{"formula": "ordered Sc0.4Ga0.2Al0.4N", "sg": "No. 166", "case": "Sn incorporated on the Ga sublattice (Sn(Ga)), 1 in 4", "xc": "DFT (r2SCAN)", "calculated largest Eg near the Fermi energy [eV]": 1.670, "calculated energy separation between the highest filled and lowest empty states [eV]": 0.000}
{"formula": "Ga4Al3As7", "sg": "P1", "xc": "r2SCAN+D3(BJ)", "calculated largest Eg near the Fermi energy [eV]": 1.668, "calculated energy separation between the highest filled and lowest empty states [eV]": 1.668}
{"formula": "Cd4S3Se", "sg": "R3m", "case": "Hg substituting for Cd (site 1 of 8), 1 in 24", "xc": "hybrid DFT (HSE06)", "calculated largest Eg near the Fermi energy [eV]": 1.577, "calculated energy separation between the highest filled and lowest empty states [eV]": 1.577}
{"formula": "iron germanide (Fe2Ge3)", "sg": "No. 116", "case": "neutral Fe-site vacancy (V(Fe)) (site 3 of 3), 40-atom cell", "xc": "HSEsol", "calculated largest Eg near the Fermi energy [eV]": 0.349, "calculated energy separation between the highest filled and lowest empty states [eV]": 0.349}